aqueous conversion of [Co(C3H3O4)(H2O)5]⁺ (octahedral, quartet, ligand bound by 1 carboxyl O, protonated at carboxyl O) to [Co(C3H3O4)(H2O)4]⁺ (octahedral, quartet, ligand bound by 2 carboxyl O, protonated at carboxyl O), balanced by liquid water; ligand, in any protonation state: malonate by LC-ωPBE-D3(BJ)/SMD//B3LYP-D4 with no outer waters (remark: not checked against measurements) → standard ΔG at 25 °C 3.6 kJ mol⁻¹
gas-phase dissociative electron attachment e⁻ + BEtCl2 → BEtCl⁻ + Cl by B2GP-PLYP-D3(BJ)//ωB97X-D3(BJ) (remark: not checked against measurements) → thermochemical threshold E_th(0 K) 4.57 eV
SiO2 (silicon dioxide), O PKA, alpha-quartz phase, 2 bonds to silicon, simulation cell of 180 atoms at 0 K, initial velocity roughly 3° from [000-1] and 45° from head-on to a bonded neighbour, Si atom 1.1 Å forward along that line and 1.2 Å off it by r2SCAN molecular dynamics (remark: not checked against measurements) → stored energy of the relaxed damage for a recoil energy of 20.6 eV 9.14 eV
Si(001)-(2×1)-H surface with SB steps (rebonded), reaction Si3H8(g) + H* → SiH3* + Si2H6(g) (exchange with a surface group; the molecule's Si atom gives one of its own H atoms to the leaving group, and takes the surface's) at a surface Si atom that is rebonded to a step, 4.73 nm² supercell by RPBE//r2SCAN+rVV10 (remark: not checked against measurements) → reactant adsorption energy (negative if bound) 0.34 eV, reaction energy with both reactants and products at infinite separation -0.08 eV, E(adsorbed products) − E(separated reactants), before desorption 0.15 eV, desorption energy of the gas-phase product -0.22 eV
the reaction Rh(acac)2* + O* → Rh(CH3C(O)CHC(CH2)O)(acac)* + OH* on Rh(111), acac: acetylacetonate by r2SCAN+rVV10//rev-vdW-DF2 (remark: this method puts whole depositions too far uphill; the slab's lower magnetic state isn't used) → ΔE_rxn (species adsorbed separately) -0.24 eV
fluorosilicate glass (SiOF) with 7% F (modelled as Si36F8O68), reaction Si-F + H2 → Si-H + HF of one molecule with one Si-F bond, at one 1.58 Å bond picked as typical, with the attacked Si bonded to F at 1.58, O at 1.60, O at 1.61 and O at 1.61 Å, and the leaving F to 1 Si by transition-state theory on r2SCAN+rVV10 (remark: not checked against measurements; the glass is a bond-switching model; may be several orders of magnitude too high; no tunnelling or back reaction) → log10 of the first-order rate constant in s⁻¹ at 25 °C for a molecule adjacent to the bond -35.2, reaction rate per bond at 25 °C in equilibrium with a gas reservoir at 1 bar (log10 of the value in s⁻¹) -37.8
gaseous Zn(CH2Ph)Cl, name: (benzyl)chlorozinc by binary-encounter-Bethe (BEB) theory on Hartree-Fock orbitals with an ωB97M-V threshold (remark: not checked against measurements) → peak electron-impact total ionization cross section (TICS) 20.4 Å², position of the maximum in the electron ionisation cross-section 75 eV
Si_Ga defect in a free-standing GaSe monolayer by r2SCAN+rVV10 (remark: not checked against measurements) → formation energy when neutral (from diamond-structure Si and solid Ga) 2.12 eV
hydroxyl-covered wurtzite-type ZnO(0001) bearing 5.6 bridge-bonded OH groups per square nanometer, Cl atom (bonded to Mo, and to Zn of the surface; Cl-Mo 2.48 Å, Cl-surface Zn 2.42 Å) of intact adsorbed MoO2Cl2, adsorbate coverage of 0.92 per nm² by PBEsol ΔSCF on r2SCAN+rVV10 geometries (remark: its lab check passed, but had no case like this; the slab has an unscreened polarization field; partly dissociated, with a bond stretched by over 18%; the slab's own field lowers the top's lines by roughly 0.2 eV against the substrate's; a bond of the surface opens) → Cl 2p3/2 XPS binding energy referred to the vacuum level of the surface before adsorption and calibrated to a single measured peak 202.45 eV
amorphous indium gallium oxide with an atomic In:Ga ratio of 1:5, Ga atom (bonded to 6 O; 3.35 Å from the defect) at interstitial H (charge +1; as a hydroxyl; nearest metals In at 2.4 Å, Ga at 2.5 Å, In at 2.6 Å, Ga at 3.0 Å and Ga at 3.4 Å) by r2SCAN (remark: not checked against measurements; a learned potential made the glass; without the cell's charged background, about 0.2 eV higher per unit of positive charge; with the core hole its sign may differ) → initial-state Ga 1s core-level binding energy shift relative to the Ga average in the defect-free film -0.51 eV, initial-state ΔBE(Ga 1s) vs. the same atom without the defect 0.04 eV
hexagonal lanthanum(III) oxide in P-3m1, hydrogen on the oxygen site, lattice site of multiplicity 1 and Wyckoff letter a, bonded to 6 La and 6 O, bond lengths averaging 2.94 Å by DD-RSH-CAM (remark: r2SCAN misplaces the host's 4f levels; a less sure level; may be too shallow; the host's gap may be too wide; this method missed its lab check) → trap level E_t − E_v (+/0) 5.58 eV, trap depth E_c − E_t (+/0) 0.70 eV
AlMe3 adsorbed on hydroxylated α-Al2O3(0001), with 15.3 bridging OH per nm², molecularly adsorbed at 0.73 per nm² by rev-vdW-DF2//r2SCAN+rVV10 (remark: not checked against measurements; counts from the monomer, though the vapour can be largely dimers) → adsorption energy (negative if bound) -1.49 eV